{"compound": "Al (aluminum)", "space_group": "Fm3̄m, #225", "system": "[210] tensile deformation with full transverse and shear relaxation", "method": "r2SCAN meta-GGA", "shortest Al–Al bond length at peak stress among bonds present in the unstrained crystal [Å]": 2.79, "longest Al–Al bond length at peak stress (bonds as defined in the unstrained crystal) [Å]": 3.16}